* Cs2Hg3S8Sn2 in P-1, triclinic: r2SCAN+D3(BJ)-ATM energy of formation -0.7 eV/atom
* LaPdPt2Si2 in P-3m1, trigonal: DFT-PBEsol energy of formation -1.0 eV/atom
* Al2LaO6Y in Imm2, orthorhombic: DFT-PBEsol energy of formation -3.4 eV/atom
* GeNi in P4/nmm, tetragonal: OFR2 (remark: doubtful: it includes the strain energy of another functional's geometry) energy of formation -0.2 eV/atom
* AgAl6Cu3Sc2 in P-6m2, hexagonal: DFT-r2SCAN energy of formation -0.3 eV/atom
* BeCd4S4Se in P1, triclinic: DFT-PBEsol energy of formation -0.7 eV/atom
* CMo2N3Ta2 in P3m1, trigonal: PET-OMat-S (machine-learned potential) energy of formation -0.6 eV/atom
* Ge4HfNb2Sc4Ti in I-42m, tetragonal: MS1 (remark: doubtful: it includes the strain energy of another functional's geometry) energy of formation -0.7 eV/atom
* GaIn3N6Sc2 in C2/m, monoclinic: DFT-PBEsol energy of formation -0.6 eV/atom
* thortveitite-type In2O7Si2: rSCAN (remark: doubtful: it includes the strain energy of another functional's geometry) energy of formation -2.6 eV/atom
* Cd5S3Te2 in Imm2, orthorhombic: MS-B86bl (remark: doubtful: it includes the strain energy of another functional's geometry) energy of formation -0.5 eV/atom
* CrGa2Ti2 in P4/mbm, tetragonal: AM05 (remark: doubtful: it includes the strain energy of another functional's geometry) energy of formation -0.2 eV/atom
* AgAl2Ti in I-4m2, tetragonal: DFT-HSE06 (remark: doubtful: it includes the strain energy of another functional's geometry) energy of formation -0.1 eV/atom
* BaO9Si4 in P-6c2, hexagonal: OFR2 (remark: doubtful: it includes the strain energy of another functional's geometry) energy of formation -2.9 eV/atom
* Mo6Nb3W in P21/m, monoclinic: DFT-r2SCAN energy of formation -0.1 eV/atom
* AsGa2In3Sb4 in Imm2, orthorhombic: MACE-MPA-0+D3(BJ) (machine-learned potential) energy of formation -0.1 eV/atom
* Ge2K2O7Sr2 in P-3, trigonal: mBEEF energy of formation -2.3 eV/atom
* HfZnZr4 in P4/mmm, tetragonal: SOGGA (remark: doubtful: it includes the strain energy of another functional's geometry) energy of formation -0.1 eV/atom
* F6KLiRhTl in F-43m, cubic: DFT-PBEsol energy of formation -2.2 eV/atom
* INaO6Sr2 in Fm-3m, cubic: MACE-MPA-0 (machine-learned potential) energy of formation -1.9 eV/atom
* Ge2NiPtSi2Zr4 in Cm, monoclinic: PET-OMat-S (machine-learned potential) energy of formation -0.9 eV/atom
* K2SeSnTe in P21/m, monoclinic: r2SCAN+rVV10 energy of formation -1.0 eV/atom
* Ag3Ca4PdZn2 in C2, monoclinic: PET-OMat-S (machine-learned potential) energy of formation -0.4 eV/atom
* BaCaGe in Pnma, orthorhombic: PET-OMAD-S (machine-learned potential) energy of formation -0.6 eV/atom
* Co4Hf5Sc4Zr in P1, triclinic: WC (remark: doubtful: it includes the strain energy of another functional's geometry) energy of formation -0.2 eV/atom
* ReS5SeTa2 in Cm, monoclinic: r2SCAN+D3(BJ) energy of formation -1.1 eV/atom
* NiPtLi12 in P2/m: DFT-PBEsol energy of formation -0.1 eV/atom
* AlCoMnPt in F-43m, cubic: DFT-PBEsol energy of formation -0.5 eV/atom
* Te2Ti3 in I4/mmm, tetragonal, sheet, 1-layer slab: vdW-DF2 energy of formation -0.4 eV/atom
* Cd4Mg2Se3Te3 in P1, triclinic: r2SCAN+rVV10 (remark: doubtful: it includes the strain energy of another functional's geometry) energy of formation -0.8 eV/atom
* Ba8La in I4/mmm: WC (remark: doubtful: it includes the strain energy of another functional's geometry) energy of formation 0.2 eV/atom
* NiTa2O6 in P42/mnm: r2SCAN+rVV10 energy of formation -2.7 eV/atom